According to r2SCAN with spin–orbit coupling, PtSi₃P₂ [P1, #1] (remark: The undoped crystal's own electrons and holes change the coefficient by 10 μV/K or more up to 10¹⁹ per cm³ at 900 K, and the second set's often at heavier doping and lower temperature too. Those values hang on the gap, and on giving electrons and holes the same relaxation time. r2SCAN usually makes a gap too narrow. HSE06 gives these bands a gap of 1.00 eV) has a undoped conductivity over relaxation time (third, 300 K) of 7.9e-07 ×10¹⁸ per Ω m s.